Within ωB97M-V//ωB97X-D3(BJ), the gas-phase dissociative ionization e⁻ + Ti(NMe2)4 → Ti(NMe2)3 + NMe2⁺ (rearranged) + 2 e⁻ (remark: not checked against measurements) is found to have an Eth (thermochemical, 0 K) of 9.01 eV.
the gas-phase ion-pair formation e⁻ + Mg(NHMe)(NEtMe) → Mg(NHMe)⁻ + NEtMe⁺ (rearranged) + e⁻ was studied in CCSD(T)//ωB97X-D3(BJ) (remark: not checked against measurements), where its Eth (thermochemical, 0 K) equals 7.15 eV.
the gas-phase dissociative electron attachment e⁻ + Sn(MeCp)2 → Sn(MeCp) + MeCp⁻ was studied in ωB97M-V//ωB97X-D3(BJ) (remark: not checked against measurements), where its Eth (thermochemical, 0 K) equals 1.07 eV.
Within CCSD(T)//ωB97X-D3(BJ), e + CuCl(pyridine) → CuCl⁻ + pyridine (dissociative attachment, gas phase) (py: pyridine) (remark: not checked against measurements) is found to have an Eth (thermochemical, 0 K) of 0.83 eV.